DFT results

Formula, Symmetry, Theory, Remark, Electron band mass [m_0]
Cd₂SnSiSb₄, "I-4, tetragonal", r2SCAN, doubtful: the gap is so narrow that the bands may be inverted, 0.02
Ba₂MgSeO₆, "Fm-3m, cubic", r2SCAN+D4, -, 0.34
Mg₃ZnO₂S₂, "Pmm2, orthorhombic", LDA, -, 0.30
K2Na2GeO4, C2/m, TASK, -, 0.50